Computed values

Crystal	Symmetry	Case	Theory	Remark	Surface energy [J/m^2]
Nb3Au	P4/mmm	(110) surface, 9.5 Å film	optB88-vdW	doubtful: it includes the strain energy of another functional's geometry	2.14
(11-20)-oriented rhombohedral In5P3As2 surface	R-3m, no. 166	7.8 Å thick film	SevenNet-0 (machine-learned potential)	-	0.43
(110)-oriented tetragonal Zr3Fe2Cu surface	P4/mmm, no. 123	8.8 Å thick film	hybrid DFT (HSE06)	doubtful: it includes the strain energy of another functional's geometry	2.08
(100)-oriented tetragonal Ca6ZnAl surface	I4/mmm, no. 139	7.9 Å thick film	PET-OMat-S (machine-learned potential)	-	0.47
(10-11)-oriented rhombohedral Co2Cu2Al surface	R-3m, no. 166	8.8 Å thick film	DFT (r2SCAN)	doubtful	1.17
(100)-oriented orthorhombic FePtCu surface	Imm2, no. 44	6.7 Å thick film	AM05	doubtful: it includes the strain energy of another functional's geometry	2.57
Ag5Cu3	I4mm	(100) surface, 9.9 Å film	MACE-MPA-0 (machine-learned potential)	-	0.90
(11-20)-oriented rhombohedral BaHfAs2 surface	R-3m, no. 166	4.0 Å thick film	r2SCAN+SOC	doubtful: it includes the strain energy of another functional's geometry	0.57
SrCaMgP2	Cmc21	(010) surface, 8.2 Å film	PET-OMAD-S (machine-learned potential)	-	0.83
(110)-oriented tetragonal RuCo2Ni2Al5 surface	P4mm, no. 99	8.2 Å thick film	DFT (PBEsol)	-	2.10
Ga3NPSb	Imm2	(100) surface, 5.5 Å film	DFT (PBEsol)	-	0.66
Na4AgI5	R-3m	(11-20) surface, 6.7 Å film	hybrid DFT (HSE06)	-	0.20
Fe2Co	P-6m2	(11-20) surface, 7.3 Å film	EAM (force field)	doubtful: the cells may differ in a second way, such as a distortion that only some of them made, so their differences needn't come from the stated change	1.88
(001)-oriented orthorhombic Rb2PdN2O4Cl2 surface	Cmce, no. 64	11.6 Å thick film	r2SCAN+SOC	doubtful: it includes the strain energy of another functional's geometry	0.09
(001)-oriented orthorhombic NbPtGe surface	Pnma, no. 62	15.0 Å thick film	TM	doubtful: it includes the strain energy of another functional's geometry	2.25
(11-20)-oriented hexagonal Cu3Sn surface	P63/mmc, no. 194	5.5 Å thick film	r2SCAN+SOC	doubtful: it includes the strain energy of another functional's geometry	0.95
(110)-oriented tetragonal Zr2AuAg surface	P4mm, no. 99	9.8 Å thick film	DFT (r2SCAN)	-	1.57
Pb4S2SeTe	C2/m	(100) surface, 21.1 Å film	DFT (LDA)	doubtful: it includes the strain energy of another functional's geometry	0.70
Sc2PBi	R3m	(11-20) surface, 3.7 Å film	DFT (r2SCAN)	-	0.84
LaZn2GaGe	Imm2	(100) surface, 8.5 Å film	hybrid DFT (HSE06)	doubtful: it includes the strain energy of another functional's geometry	0.95
(101)-oriented tetragonal Cr3B2 surface	P4/mbm, no. 127	6.3 Å thick film	DFT (PBEsol)	doubtful	4.06
(110)-oriented tetragonal Hf3Cu surface	P4/mmm, no. 123	4.4 Å thick film	DFT (r2SCAN)	-	1.78
(10-11)-oriented trigonal Co2Ag surface	P-3m1, no. 164	6.7 Å thick film	MACE-MPA-0 (machine-learned potential)	-	1.31
(100)-oriented tetragonal Au3Ag surface	I4/mmm, no. 139	8.1 Å thick film	mBEEF	doubtful: it includes the strain energy of another functional's geometry	0.87